First-principles data

Si vacancy-4H complex in the near-interface region of SiO2 on strained Si0.75Ge0.25(110) matched to Si, 2.9 Å into the Si0.75Ge0.25 from interface 1 by hybrid DFT (HSE06) (remark: one site in one model) => total spin magnetisation in charge state 0 0.00 μ_B
clean AlN(10-10) surface, surface Al atom (bonded to 3 N, and to Cl of the adsorbate; level with the adsorbate-free surface's top heavy atom; Al-N 1.78 to 1.90 Å, Al-adsorbate Cl 2.29 Å; one of 2 alike) beside intact adsorbed TaCl5, coverage 1.08 per nm² by PBEsol ΔSCF on r2SCAN+rVV10 geometries (remark: its lab check passed, but had no case like this; partly dissociated, with a bond stretched by over 18%; its calibration, in a metal, may not carry over; at best metastable, as a reacted form is lower) => Al 2p3/2 BE (vs. E_vac of the adsorbate-free surface, one-point calibration to experiment) 77.81 eV
bare Al(111), ordered monolayer of the amine C18H39N (R-NH2 → RNH2*, R = octadecyl), 3.63 molecules per nm², 1 per cell by optB88-vdW on rev-vdW-DF2 geometries (remark: not checked against measurements; a thicker slab binds a little more weakly) => reaction energy per molecule relative to the uncoated surface and gas-phase molecules (negative = favorable) -2.78 eV
clean Mo(110), band of the C-C stretch of CH3 bonded to C (mixed with the bend of CH bonded to two C and O; rock of CH3 bonded to C; the higher in wavenumber of 2 such; one mode per cell) at the reacting site after the step AlMe2(OiPr) → AlMe(OiPr)* + Me*, 1.1 nm² cell by r2SCAN+rVV10 (remark: the product may have lower forms) => average bond length for the stretching mode 1.510 Å, Cartesian interatomic force constant along the bond 19.0 eV/Å², contrib. of named motion to band 44 %
gas-phase protolysis MoH2(EtCp)2 + HI → MoH(EtCp)2I + H2 by r2SCAN-D4//ωB97X-D3(BJ) (remark: the same calculation in ωB97M-V missed its lab check on transition metals' reaction enthalpies) => enthalpy of reaction at 298 K -79.4 kJ mol⁻¹
amorphous In-Ga-Zn oxide (In:Ga:Zn = 1:3:6), O atom (bonded to 1 In and 2 Zn; 2.87 Å from the defect) at an O vacancy holding one H (charge +1; as H on metal; the missing O was bonded to 4 Zn; nearest metals Zn at 1.8 Å, Zn at 2.1 Å, Zn at 2.7 Å, Zn at 2.8 Å and Ga at 3.5 Å) by HSE06 on r2SCAN geometries (remark: such values missed their lab check; a learned potential made the glass) => ¹⁷O quadrupole coupling C_Q (eQV_zz/h) 5.06 MHz
amorphous InGaO_x (In/Ga = 1/5), O atom (bonded to 3 Ga; 2.96 Å from the defect) at an O vacancy (charge 0; the missing O was bonded to 1 In and 2 Ga; nearest metals Ga at 1.3 Å, Ga at 1.4 Å, In at 2.6 Å, Ga at 3.3 Å and In at 3.7 Å) by LAK on r2SCAN geometries (remark: such values missed their lab check; a learned potential made the glass) => ¹⁷O quadrupole coupling C_Q (eQV_zz/h) 5.24 MHz
α-cristobalite SiO2(101) with 4.9 single silanols per nm², reaction O-H* + Si(NMe2)4 → O-Si(NMe2)3* + HNMe2 (first ligand exchange), 1.63 nm² cell by r2SCAN+rVV10 => Hirshfeld charge at the TS geometry of the H atom taking part in the reaction 0.10 e, Hirshfeld charge at the TS geometry of the Si atom taking part in the reaction 0.50 e, Hirshfeld charge at the TS geometry of the N atom taking part in the reaction -0.05 e, position of the slab's highest filled level on the vacuum scale following the reaction and release of any volatile product -5.08 eV, slab LUMO energy relative to vacuum after the reaction step (any gaseous product removed) -0.82 eV
amorphous In-Ga-Zn-O (In:Ga:Zn = 4:1:1), 13 O atoms (those within 4 Å of the defect) at an O vacancy (charge 0; the missing O was bonded to 2 In, 1 Ga and 1 Zn; nearest metals Zn at 1.7 Å, Ga at 1.7 Å, In at 2.4 Å, In at 2.4 Å and Ga at 3.3 Å) by DFT (r2SCAN) (remark: not checked against measurements; a learned potential made the glass) => mean initial-state chemical shift in O 1s binding energy with respect to the same sites in the defect-free host 0.06 eV
first transition state in the aqueous cleavage of the Si-H bond of Si(SiH3)3-H (a cluster model of silicon) by water, 4 further explicit waters, in pure water, associative path; at this point: Si-O forms and 2 H transfers by B3LYP-D4/C-PCM => Si–H distance to the leaving group 1.496 Å, magnitude of the imaginary wavenumber 365 cm^-1, Si···O distance for the bond being formed 1.923 Å, angle between the forming bond and the leaving-group bond 89 degrees
gaseous SiF(NHMe), name: fluoro(methylamido)silicon by G0W0@ωB97X-D3(BJ)//ωB97X-D3(BJ) => electron binding energy of occupied level 7, numbered downward from the highest with degenerate levels taken together 15.7 eV, electron binding energy of occupied level 8, numbered downward from the highest with degenerate levels taken together 16.8 eV, electron binding energy of occupied level 9, numbered downward from the highest with degenerate levels taken together 18.4 eV
coherent, periodic (001) multilayer of perovskite-phase SrTiO3 and SrHfO3, 3 and 1 cation planes in turn, stress-free, space group Pc, pseudocubic axes a ≤ b by DFT (PBEsol) (remark: not checked against measurements; its symmetry isn't settled) => lattice constant a 3.945 Å, cell parameter along the b axis 3.945 Å, c-axis length 3.934 Å, V/Z 61.21 Å3, average cation–anion–cation bond angle between linked octahedra 166.5 degrees, largest absolute difference between a cell angle and 90° 0.1 degrees
pseudomorphic Al0.25Ga0.75N/GaN(0001), N atom (bonded to 4 Ga at 1.92 to 1.97 Å; 3.2 Å from the defect's centre; 3.5 Å into the GaN from the interface at the N face (000-1) of GaN) at an N vacancy (charge -1; 3.6 Å into the GaN from the interface at the N face (000-1) of GaN) in a stack by HSE06 ΔSCF (remark: atoms' shifts narrowly missed their lab check; one small model of the interface; the alloy is an ordered stand-in) => N 1s binding energy shift with respect to the same atom without the defect -0.63 eV
adsorbed SiH2CH3 on Si-terminated NbSi2(10-12) carrying 16.9 pre-adsorbed Nb per nm², 1.53 nm² cell by optB88-vdW//rev-vdW-DF2 (remark: the same calculation in rev-vdW-DF2 missed its lab check on clean surfaces; the surface itself rearranges; the layer rearranges into a lower form than its reference; an adsorbed state may be short-lived; the layer is metastable) => energy of formation from CH4(g), SiH4(g) and H2(g) -1.91 eV, ΔE_ads relative to the clean surface (positive = weaker adsorption) -1.27 eV
aqueous-phase Ge–Si bond scission by HF + H3O⁺ in the SiGe model cluster GeH3-SiH3, 3 further explicit waters, etchant at 1 mol/L, its parts already together, direct path with no adduct by DLPNO-CCSD(T)/CBS//B3LYP-D4 plus ωB97M-V/SMD solvation (remark: this method missed its lab check; ωB97M-V's barriers for Ge and SiGe are far above those from measured etch rates) => Gibbs energy of activation at 25 °C taken as the largest increase from the reactants or any preceding minimum 206.1 kJ mol⁻¹, lg(k/s⁻¹) per bond from Eyring theory at 25 °C and c(preassociated etchant) = 1 mol/L -23.3
TaN (P-62m), Pt on Ta's site, the lowest of the inequivalent sites, rich limits set by the pure elements or spontaneous vacancies, ignoring other compounds by DFT (r2SCAN) (remark: not checked against measurements; may not be converged with the cell's size) => defect formation energy of dissolved Pt, Ta-rich chemical potentials, bulk Pt reference 4.27 eV, defect formation energy of dissolved Pt, N-rich chemical potentials, bulk Pt reference 1.57 eV
Ni(CH2CHCH2)2 + GeH4 → NiH(CH2CHCH2) + GeH3CH2CHCH2 (gas-phase ligand exchange) by transition-state theory with Eckart tunneling on r2SCAN-D4//ωB97X-D3(BJ) (remark: not checked against measurements) => log10 of the bimolecular rate constant in cm³/(molecule·s) at 100 °C (high-pressure limit) -30.6, log10 of the bimolecular rate constant in cm³/(molecule·s) at 200 °C (high-pressure limit) -25.4, log10 of the bimolecular rate constant in cm³/(molecule·s) at 300 °C (high-pressure limit) -22.0, log10 of the bimolecular rate constant in cm³/(molecule·s) at 400 °C (high-pressure limit) -19.7
β-ZrF4(100) with one added ZrF4 unit, reaction Zr* + 4 F* + 4 CH3COOH(g) → Zr(CH3COO)4(g) + 4 HF(g) at the added Zr atom (originally bonded to 6 F), 1.54 nm² cell by HSE06-D3(BJ)//r2SCAN+rVV10 (remark: r2SCAN+rVV10 missed its lab check on which materials etch) => overall reaction energy, normalised to the number of atoms removed 2.14 eV
monoclinic HfO2, Ta-La pair (TaHf–LaHf), charge -1, spin 1/2, about C1 symmetry, nucleus: Hf with 7 O at 2.06 to 2.26 Å, 3.41 Å from the atom with the most spin by hybrid DFT (HSE06) (remark: hardly checked against measurements for such a metal; the isotropic part lacks core polarization) => A_iso(¹⁷⁷Hf) 8.02 MHz, ¹⁷⁷Hf dipolar HFC A_dip (A∥ = A_iso + 2A_dip) 0.29 MHz
amorphous In-Ga-Zn-O (In:Ga:Zn = 2:1:2), O atom (bonded to 4 In at 2.12 to 2.53 Å), defect-free, quenched sample 7 by LAK on r2SCAN geometries (remark: such values missed their lab check; a learned potential made the glass) => ¹⁷O quadrupole coupling C_Q (eQV_zz/h) -3.48 MHz
clean Rh(111), ordered monolayer of the thiol C11H24S (R-SH → RS* + ½ H2, R = undecyl) by optB88-vdW on rev-vdW-DF2 geometries (remark: not checked against measurements; a small difference, which magnifies errors) => ΔE_rxn per additional molecule for a coverage change from 4.02 to 4.60 nm⁻² (exothermic if negative) -2.8 eV, ΔE_rxn per additional molecule for a coverage change from 4.60 to 5.36 nm⁻² (exothermic if negative) -2.0 eV
amorphous HfO2/monolayer WSe2 stack, O vacancy (charge 0; 6.4 Å into the amorphous HfO2 from the interface; nearest its centre are Hf at 2.0 Å, Hf at 2.0 Å and Hf at 2.0 Å) in a stack by PBEsol on HSE06+D3(BJ) geometries (remark: atoms' shifts narrowly missed their lab check; one small model of the interface) => initial-state Hf 4f BE shift due to the defect for the atom with the lower of 2 distinct values 2.0 Å from its center -0.17 eV, mean initial-state Hf 4f core-level shift (CLS) in binding energy due to the defect for 2 atoms at 2.0 Å from its centre (higher in value of 2 inequivalent sets there) 0.01 eV, defect-induced initial-state O 1s binding-energy shift averaged over 2 atoms 2.6 Å from the defect center (lower-valued of 2 site types at that distance) 0.09 eV, defect-induced ΔEB(O 1s) (initial state, one atom 2.6 Å from the defect center, higher of 2 distinct values there) 0.18 eV, initial-state shift in the 1s binding energy of one oxygen atom caused by the defect centered 2.7 Å away 0.08 eV, initial-state O 1s BE shift due to the defect for the atom with the lower of 2 distinct values 2.8 Å from its center -0.01 eV
an N vacancy near the interface of Al2SiO5 on GaN(0001), 3.5 Å into the GaN from interface 2, the N face, (000-1), of GaN against Al2SiO5, at a site bonded to 4 Ga by HISS (remark: one site in one model; not converged with the cell's size; an unsure charge correction; the same calculation in HSE06 missed its lab check) => thermodynamic charge transition level ε(+3/+1) referenced to the GaN valence band maximum 1.64 eV
gaseous [GaH3]2, name: gallium trihydride dimer by binary-encounter-Bethe (BEB) theory on G0W0 levels//ωB97X-D3(BJ) (remark: not checked against measurements) => total electron impact ionisation cross-section at 100 eV 8.43 Å², total electron impact ionisation cross-section at 200 eV 6.95 Å², total electron impact ionisation cross-section at 500 eV 4.48 Å², total electron impact ionisation cross-section at 1000 eV 2.91 Å²